DFT results

## extra Ni atom in low-density amorphous SiO$_{2}$, in charge state +1, mean value across supercells
r²SCAN results
remark: the glass is a bond-switching model
Bader charge of Ni at the transition state of migration: 0.75 e
M$_{tot}$ at the migration TS: 1 μB
shortest interatomic distance to Ni at the migration transition state: 2.02 Å
host strain energy at the saddle point of the hop: 0.61 eV

## interphase-boundary diffusion of F along coincidence-matched Ir(111)/O-terminated α-quartz SiO$_{2}$(0001), commensurate 13:4 interface supercell, rotated 13.9°, SiO$_{2}$ strained -0.4%/-0.4%
r²SCAN results
remark: this method missed its lab check; an idealized interface; metastable, as the host can rebuild around the defect; some host atoms leave their sites in the lowest form; the defect probably lies lower away from the interface
interstitial fluorine energy relative to the most stable fluorine state there: 0.00 eV

## C (Fd-3m), Ni on C's site, charge +2, no free-carrier scattering
r²SCAN + T-matrix and Boltzmann transport results
remark: this method missed its lab check on dopants that give free carriers; rough, as it's largely extrapolated to long waves
κ$_{ph}$ (T = 300 K, n$_{def}$ = 1 × 10²¹ cm⁻³): 178 W/m-K

## diamond cubic Si, substitutional S atom complexed with a substitutional Ga atom (S$_{\mathrm{Si}}$–Ga$_{\mathrm{Si}}$), spin magnetic moments of 0 and 1 μB in charge states +1 and 0, respectively
HSE results
mass-weighted displacement ΔQ between charge states +1 and 0: 0.88 amu^½ Å
largest single-atom relaxation between charge states +1 and 0: 0.07 Å

## hydroxylated ($\bar{1}$11)-oriented monoclinic ZrO$_{2}$ surface with 4.5 × 10¹⁴ bridging OH/cm², band of the bend of OH bonded to Hf and two Zr (the lower in wavenumber of 2 such; one mode per cell) at the reacting site after the step O-HfCl3* + H2O → O-HfCl2(OH)* + HCl (earlier: HfCl4 binds at O-H and loses Cl as HCl), simulation cell of 1.3 nm²
rev-vdW-DF2 results
remark: such values missed their lab check in r2SCAN+rVV10; the product may have lower forms
harmonic vibrational frequency: 615 cm⁻¹

## reaction Rh(C2H4)2(acac)* → Rh(C2H4)(acac)* + C2H4* on Rh(111) precovered with 10.2 Si per nm², 1.57 nm² cell, acac: acetylacetonate
harmonic transition-state theory on RPBE//rev-vdW-DF2 results
remark: the surface itself rearranges; a bond is so stretched that an adsorbate may be little more than its pieces; an adsorbed state may be short-lived; no saddle was found on the path; may be too fast, as any rise to the separated fragments isn't counted; further bonds break past the saddle
log10 of the forward rate coefficient in s⁻¹ at 200 °C: 13.0
log10 of the forward rate coefficient in s⁻¹ at 300 °C: 13.1
log10 of the forward rate coefficient in s⁻¹ at 400 °C: 13.1

## Si:V (Fd-3m, 3.12 at.% substitutional, N_V = 1.5×10²¹ cm⁻³), non-SOC calculation, ordered array of neutral impurities, host at its undoped r2SCAN lattice constants
TASK on r²SCAN geometries results
remark: not checked against measurements; its carriers are neither clearly free nor bound
CBM shift upon doping, with host-core alignment: 0.112 eV
CBM spectral weight: 51 %
vanadium character of the conduction band edge: 20 %
energy of the minority-spin conduction band edge relative to the majority-spin edge: 0.019 eV

## NbB2 (P6/mmm), interstitial Ir
r²SCAN results
remark: not checked against measurements; the ideal crystal is unstable in this method; it pushes an atom of B off its site
solution energy of Ir relative to bulk Ir: 6.30 eV

## amorphous In-Zn mixed oxide with a molar In-to-Zn ratio of 2:1, Zn atom (bonded to 4 O at 1.91 to 1.98 Å), undefected host, quenched structure no. 6
r²SCAN results
remark: such values missed their lab check; a learned potential made the glass
zinc-67 quadrupolar coupling C_Q: 22.1 MHz
EFG asymmetry parameter η: 0.22

## gas-phase ligand exchange Ti(N(CH3)2)3Cp + Si2H6 → TiH(N(CH3)2)2Cp + CH3N(CH3)SiH2SiH3
ωB97X-D3(BJ) results
ΔS of reaction at 1 bar and 298 K: 25.7 J/(mol K)
zero-point energy correction to the reaction enthalpy: 1.2 kJ mol⁻¹

## amorphous Ga-Zn mixed oxide with a molar Ga-to-Zn ratio of 2:1, Ga atom (bonded to 4 O; 3.85 Å from the defect) at interstitial H (charge +1; as a hydroxyl; nearest metals Zn at 2.3 Å, Ga at 2.4 Å, Zn at 2.8 Å, Ga at 3.0 Å and Ga at 3.1 Å)
HSE06 on r²SCAN geometries results
remark: such values missed their lab check; a learned potential made the glass
⁷¹Ga quadrupolar coupling constant C_Q: -10.3 MHz

## amorphous multicomponent oxide with In, Ga and Zn cations in a mole ratio of 1:4:1, O atom (neighbours Ga at 1.83 Å (which has 4 O), Ga at 1.99 Å (5 O), Zn at 2.09 Å (4 O); 3.23 Å from the defect) at an O vacancy (charge 0; the missing O was bonded to 2 Ga and 1 Zn; nearest metals Zn at 1.3 Å, Ga at 1.5 Å, Ga at 2.9 Å, Ga at 3.2 Å and Ga at 3.3 Å)
LAK with a full core hole on r²SCAN geometries results
remark: such values missed their lab check; a learned potential made the glass
E$_{onset}$(with defect) − E$_{onset}$(without defect) for the same atom's O K-edge absorption: -0.42 eV
O K-edge XAS spectral centroid relative to that of the same atom in the absence of the defect: 0.06 eV